First-principles data

| Formula | Space group | Theory | Remark | Result |
|---|---|---|---|---|
| ZnAg₂La | C2/c, No. 15 | DFT (r2SCAN) | elastically unstable | elastic constant (C11) 108 GPa; elastic constant (C12) 55.9 GPa; elastic constant (C13) 50.0 GPa; elastic constant (C22) 111 GPa; elastic constant (C23) 52.4 GPa; elastic constant (C33) 102 GPa |
| Ru₂MnCr | Amm2, No. 38 | DFT (r2SCAN) | - | net moment 0.00 μB per atom |